At the RPBE on rescaled r²SCAN geometries level, the point defect Bᵢ in cubic wolfram (Pm-3n) (p(B₂H₆) = p(H₂) = 1 bar, assuming no compound formation) (remark: the same calculation in r2SCAN missed its lab check on heats of solution) shows a log10 of the solubility in B atoms per host atom (100 °C) of -17.4, a log10 of the solubility in B atoms per host atom (400 °C) of -7.1 and a log10 of the solubility in B atoms per host atom (800 °C) of -2.3.

At the RPBE on rescaled r²SCAN geometries level, one boron atom captured by a single vacancy in hexagonal zirconium (P6₃/mmc) (equilibrated vacancies, P_B₂H₆ = P_H₂ = 1 bar, provided no compound phase forms) (remark: not checked against measurements; a site further from the vacancy may bind it more; beyond the dilute limit, so only a formal value) shows a log10 of the solubility in B atoms per host atom (800 °C) of -0.6.